In2Al2AsBi3 (P3m1) / DFT-PBEsol / cell volume per atom 32.4 A^3/atom
TiMo2Si2C5 (P3m1) / vdW-DF3-opt2 / calculated energy gap 0.00 eV
Ag2PbSiS2Se2 (Fmm2) / DFT-PBEsol / electron effective mass 0.31 m0
Ti2PtAl3 (P3m1) / SevenNet-0 (machine-learned potential) / lowest optical-branch frequency at the BZ center (negative for an imaginary mode) 43.45 cm⁻¹
YGaF6 (Fm-3m), under biaxial strain of +1% in the (001) plane / DFT-PBEsol / cell volume per atom 16.9 A^3/atom
Mo3Ru (P2/m) / MGGAC / density of states within about 0.2 eV of the Fermi energy 0.916 states/eV per atom / Fermi velocity averaged over the Fermi surface 4.564 10⁵ m/s
BeCdZn3Se5 (Imm2) / DFT (r2SCAN) / electron effective mass 0.15 m0
Hg2ZnSTe2 (Cm) / DFT-PBEsol / cell volume per atom 28.9 A^3/atom
Sc2ZnSnO6 (R3), +2% [0001] uniaxial strain, lateral dimensions fixed / DFT (LDA) / calculated minimum direct energy gap 2.910 eV
WSi (P213) / hybrid DFT (HSE06) (remark: without LO-TO splitting) / top zone-centre optical mode 449 cm⁻¹
ordered Ga0.5Al0.25In0.25P (Amm2) / hybrid DFT (HSE06) / calculated energy gap 1.87 eV
SnPtS2Se2 (P-3m1) / r2SCAN+D3(BJ) / lowest optical-branch frequency at the BZ center (negative for an imaginary mode) 25.70 cm⁻¹
Hf4AuC2As (P-6m2) / DFT (LDA) / cell volume per atom 15.4 A^3/atom
CaAuZn2Ge (I4mm) / DFT (r2SCAN) / cell volume per atom 19.3 A^3/atom
NbRuPt2 (P4/mmm) / DFT-PBEsol (remark: without LO-TO splitting) / top zone-centre optical mode 209 cm⁻¹
MgCoMn3O8 (P63mc) / r2SCAN0 (remark: not the ground state) / cell volume per atom 10.0 A^3/atom